| Compound | System | Functional | Remark | Result |
|---|---|---|---|---|
| Si(100)-(2×1), with one Br on each dimer atom | one impact of a neutral 75 eV Ar atom, incident along the normal, aimed at a point 0.1 Å from the highest Si atom, on a line that passes 0.77 Å from Br 2.1 Å above the top and 0.10 Å from Si at the top, slab at 0 K, depths below the host's highest atom, negative above it | r2SCAN molecular dynamics | one trajectory, not a mean | depth coordinate of the projectile at time 19.6 fs -2.74 Å; depth coordinate of the projectile at time 24.7 fs -2.43 Å; depth coordinate of the projectile at time 66.2 fs -0.80 Å; depth coordinate of the projectile at time 154 fs -1.21 Å; depth coordinate of the projectile at time 212.4 fs -2.47 Å; depth coordinate of the projectile at time 293.4 fs -5.25 Å |
| reconstructed bare β-Si3N4(0001) | one impact of a neutral 5 eV H atom, perpendicular incidence, aimed at a spot 0.1 Å from the uppermost Si, trajectory missing an Si 0.6 Å below the top by 0.10 Å and an N at the top by 1.66 Å, substrate temperature 0 K, depths below the highest host atom, negative above it | r2SCAN molecular dynamics | one trajectory, not a mean | depth coordinate of the projectile at time 12.2 fs -1.49 Å; depth coordinate of the projectile at time 14.3 fs -2.10 Å |